Calculated properties

FrTl2In [P2_1/m], neutral v_Tl (site 2 of 2), supercell size: 32 atoms by HSE12s -> average DOS within approximately ±0.4 eV of the Fermi level 0.417 states/eV per atom
Mg2Pd5Au5 [C2/m] by r2SCAN -> average DOS within approximately ±0.4 eV of the Fermi level 0.347 states/eV per atom
HgZnS2 [Pna21], (010) surface, 7.9 Å film by LDA -> ionisation energy 6.21 eV
Sc2Se2Te [Immm], (100) surface, t_film = 5.9 Å by HSE06 -> ionisation energy 5.11 eV